Computed values

r²SCAN predicts that the orthorhombic intermetallic V$_{11}$Fe(001) surface in Immm (d$_{slab}$ = 18.6 Å) has a mean distance to the nearest neighbour of 2.493 Å, a distance between the film's outermost nuclei of 16.47 Å and a shortest distance between two atoms of 2.411 Å.

r²SCAN+rVV10 predicts that orthorhombic intermetallic V$_{11}$Cr in Cmmm has a volume of 13.0 Å³ per atom.

HSE gives a (10$\bar{1}$0) slab of rhombohedral potassium yttrium telluride (KYTe$_{2}$) in R$\bar{3}$m (d$_{slab}$ = 7.7 Å) an electron affinity of 3.82 eV.

HSE gives triclinic AuS$_{2}$Sb in P$\bar{1}$ (remark: doubtful: it includes the strain energy of another functional's geometry) a formation energy of -0.14 eV per atom.

HSE12s gives the (001) surface of VGe2O6 in C2/c (10.4 Å film) a largest spin moment on one atom of 1.437 μB.

GGA-PBEsol predicts that a (010) film of Cr2B (about 7 Å thick, with Mo for the outermost Cr) has a magnetic moment of 0.06 μB per atom.

GGA-PBEsol gives ZrIn2 in I41/amd a density of states within about 0.4 eV of the Fermi level of 0.395 states/eV per atom.

MACE-MPA-0 (machine-learned potential) predicts that triclinic intermetallic Ag$_{9}$AuSn$_{4}$ in P1 (two solute atoms far from each other) has an interaction energy of the pair (negative for attraction) of 0.003 eV.